Calculated properties

TaCu$_3$S$_2$Te$_2$ (Cmm2, No. 35) / DFT-LDA / effective mass of electrons: 0.92 mₑ
InAlSc$_3$N$_5$ (Cm, No. 8) / DFT (PBEsol) / effective mass of electrons: 0.50 mₑ
MoWS$_2$Se$_2$ (Pm, No. 6) / GLLB-SC (remark: doubtful) / effective mass of electrons: 0.78 mₑ
ScLuY$_2$O$_6$ (R3, No. 146) / DFT (PBEsol) / effective mass of electrons: 0.59 mₑ
Na$_4$H$_3$F (Pm$\bar{3}$m, No. 221) / rev-vdW-DF2 / effective mass of electrons: 0.45 mₑ
WSSe (R3m, No. 160) / LAK / effective mass of electrons: 0.52 mₑ
GaInS$_3$ (R3c, No. 161) / DFT (PBEsol) / effective mass of electrons: 0.07 mₑ
PtSn$_2$S$_3$Se$_3$ (Cm, No. 8) / DFT (PBE) / effective mass of electrons: 0.74 mₑ
W$_2$S$_3$Se (P2/m, No. 10), two-dimensional crystal, 1L / GLLB-SC / effective mass of electrons: 0.36 mₑ
GeSb2Se4 (R3m) / rev-vdW-DF2 (remark: doubtful: the gap is so narrow that the bands may be inverted) / effective mass of electrons: 0.17 mₑ
lithium aluminate (P4$_1$2$_1$2, No. 92) / r2SCAN meta-GGA / effective mass of electrons: 0.49 mₑ
BiSbSeTe2 (Cm) / WC / effective mass of electrons: 0.11 mₑ
H$_4$MnO$_2$BrCl (Cm, No. 8) / r2SCAN meta-GGA (remark: not the ground state; doubtful) / effective mass of electrons: 1.99 mₑ
Mg$_7$CaO$_2$F$_{12}$ (Pm, No. 6) / DFT (PBEsol) / effective mass of electrons: 0.48 mₑ
NbTaAl$_2$Ba$_4$O$_{12}$ (I4/mmm, No. 139) / DFT (PBE) (remark: doubtful) / effective mass of electrons: 0.44 mₑ
Cd4SSeTe2 (Pmm2) / DFT-LDA / effective mass of electrons: 0.04 mₑ
InTe (R3m), sheet, 1 layer / r²SCAN+D3(BJ) / effective mass of electrons: 0.34 mₑ
MgZn5S2Se3Te (Pm) / DFT-LDA / effective mass of electrons: 0.10 mₑ
SnGeBi$_2$Sb$_2$S$_8$ (R3m, No. 160) / DFT (PBE) / effective mass of electrons: 0.27 mₑ
SnPtS2Se2 (Pm) / r2SCAN meta-GGA / effective mass of electrons: 0.46 mₑ
ZnCd$_3$S$_4$ (Cm, No. 8) / r²SCAN+D4 / effective mass of electrons: 0.17 mₑ
Sn$_2$SiGeS$_8$ (C2, No. 5) / r²SCAN+rVV10 (remark: doubtful) / effective mass of electrons: 0.47 mₑ
HgZnCd$_3$SeTe$_4$ (C222, No. 21) / DFT (PBE) (remark: doubtful: it relaxed to a cell whose proportions differ from the given one's by over 8%) / effective mass of electrons: 0.03 mₑ
NbTaY$_2$O$_8$ (C2, No. 5) / r2SCAN meta-GGA / effective mass of electrons: 3.10 mₑ